Calculated properties

[r2SCAN] Au2 Hg2 In1 La3 Pd1 [Amm2]: reflectance at 450 nm = 46 %, reflectance at 550 nm = 53 %, reflectance at 633 nm = 61 %, reflectance at 650 nm = 63 %
[r2SCAN] B1 Cu2 Pd3 [Cmmm]: reflectance at 450 nm = 53 %, reflectance at 550 nm = 60 %, reflectance at 633 nm = 63 %, reflectance at 650 nm = 63 %
[r2SCAN] Ag1 Au1 Ta1 [P4/nmm]: reflectance at 450 nm = 58 %, reflectance at 550 nm = 60 %, reflectance at 633 nm = 62 %, reflectance at 650 nm = 63 %
[r2SCAN] Al11 Pd1 Y1 [C2/m]: reflectance at 450 nm = 76 %, reflectance at 550 nm = 76 %, reflectance at 633 nm = 78 %, reflectance at 650 nm = 78 %
[r2SCAN] Ca3 Ge7 Ru2 [Cmmm]: reflectance at 450 nm = 48 %, reflectance at 550 nm = 47 %, reflectance at 633 nm = 50 %, reflectance at 650 nm = 51 %
[r2SCAN] Au1 Ga2 Zn1 [P21/m]: reflectance at 450 nm = 75 %, reflectance at 550 nm = 71 %, reflectance at 633 nm = 69 %, reflectance at 650 nm = 70 %
[r²SCAN+rVV10] Se6 Ta1 Zr2 [C2/m]: reflectance at 450 nm = 24 %, reflectance at 550 nm = 43 %, reflectance at 633 nm = 47 %, reflectance at 650 nm = 46 %
[r2SCAN] Cu4 Ga7 La3 [C2/m]: reflectance at 450 nm = 56 %, reflectance at 550 nm = 59 %, reflectance at 633 nm = 60 %, reflectance at 650 nm = 61 %
[r2SCAN] AcIrBeN [P4/nmm]: reflectance at 450 nm = 41 %, reflectance at 550 nm = 55 %, reflectance at 633 nm = 56 %, reflectance at 650 nm = 57 %
[r2SCAN] Li5Au5Ge2 [R-3m]: reflectance at 450 nm = 46 %, reflectance at 550 nm = 51 %, reflectance at 633 nm = 60 %, reflectance at 650 nm = 60 %
[r²SCAN+rVV10] Ni5 S2 Si1 [I4/mmm]: reflectance at 450 nm = 58 %, reflectance at 550 nm = 59 %, reflectance at 633 nm = 61 %, reflectance at 650 nm = 60 %
[r²SCAN+rVV10] La1 Se8 Y6 [Fm-3m]: reflectance at 450 nm = 11 %, reflectance at 550 nm = 7 %, reflectance at 633 nm = 27 %, reflectance at 650 nm = 35 %
[r²SCAN+rVV10] Se6 Ta1 Ti2 [P-31m]: reflectance at 450 nm = 24 %, reflectance at 550 nm = 35 %, reflectance at 633 nm = 44 %, reflectance at 650 nm = 46 %
[r2SCAN] AgNiTe [P4/nmm]: reflectance at 450 nm = 47 %, reflectance at 550 nm = 41 %, reflectance at 633 nm = 33 %, reflectance at 650 nm = 32 %
[r2SCAN] Hf2 In1 Mg1 [P4/mmm]: reflectance at 450 nm = 48 %, reflectance at 550 nm = 48 %, reflectance at 633 nm = 51 %, reflectance at 650 nm = 51 %
[r2SCAN] Au1 Nb6 Pd1 [Pm-3]: reflectance at 450 nm = 66 %, reflectance at 550 nm = 66 %, reflectance at 633 nm = 65 %, reflectance at 650 nm = 65 %